Q: What does r2SCAN give for Ti₅K₂N₇ [R3̄m] (face: (0 1 14))?
A: The share of the equilibrium shape on {0 1 14} is 74 %.